Simulation summary

HISS predicts that a regular Si atom (as a self-trapping site) near the interface of monoclinic HfO2(001) on amorphous SiO2 (0.6 Å into the amorphous SiO2 from interface 1, at a site bonded to 4 O, Fermi level at the VBM of monoclinic HfO2) (remark: one site in one model; not checked against measurements) has a formation energy referenced to the neutral as-built site, charge state 0 of 0.00 eV.